[r2SCAN+rVV10] LaCl3(10-10) facet, ligand transfer Cl* + H(Me2amd) → Me2amd* + HCl (Me2amd = N,N'-dimethylacetamidinate), which hands Me2amd to a top La atom (originally bonded to 8 Cl), 1.96 nm² supercell: new nitrogen–lanthanum bond length in the product = 2.43 Å